Simulation summary

amorphous phase of In-Ga-Zn-O with 3:1:2 cation stoichiometry, In atom (bonded to 5 O; 2.58 Å from the defect) at interstitial H (charge +1; as a hydroxyl; nearest metals Ga at 2.4 Å, In at 2.6 Å, In at 2.6 Å, Zn at 2.7 Å and In at 2.8 Å); HSE06 on r2SCAN geometries (remark: such values missed their lab check, which had only other elements; a learned potential made the glass; the sign means little, as η is near 1); quadrupole coupling C_Q of ¹¹⁵In: -174 MHz
the gas-phase reaction AlEt3(NCMe) → AlEt3 + MeCN, NCMe: acetonitrile; PBE0-D3(BJ); Al-N distance to the leaving ligand in the reactant: 2.051 Å; total Wiberg-Mayer bond order to the leaving ligand: 0.43; relaxed force constant of the bond that breaks: 80 N/m; Bader charge on the leaving ligand in the reactant: -0.01 e; electronic dissociation energy to unrelaxed fragments: 100 kJ/mol